DFT results

Q: What does rev-vdW-DF2 give for the reaction Ni(CH2CHCH2)Cp(g) + 2 SiH3N(CH3)2(g) → NiSi2(s) + CpH(g) + CH3CHCH2(g) + 2 HN(CH3)2(g) + H2(g) (remark: this method missed its lab check, putting depositions too far uphill)?
A: The electronic energy change of the reaction, ΔE is -1.87 eV, the Gibbs free energy of reaction at 200 °C and 1 bar partial pressure of each gas is -2.86 eV, the Gibbs free energy of reaction at 300 °C and 1 bar partial pressure of each gas is -3.11 eV and the Gibbs free energy of reaction at 400 °C and 1 bar partial pressure of each gas is -3.35 eV.